First-principles data

compound, space group, case, functional, remark, result
As4Ga2SiZn, I-42m, "Va_Ga, at the chemical potential limit most favorable to the defect", r²SCAN with HSE06 band edges, further charges may be stable, formation energy with Fermi level at valence band top (charge +3) 2.27 eV; formation energy with Fermi level at valence band top (charge +2) 2.17 eV; formation energy with Fermi level at valence band top (charge +1) 2.35 eV; formation energy with Fermi level at valence band top (charge 0) 3.24 eV; formation energy with Fermi level at valence band top (charge -1) 3.30 eV; formation energy with Fermi level at valence band top (charge -2) 3.74 eV
F5SbSr, Pbcm, -, r²SCAN, -, formation energy -3.27 eV per atom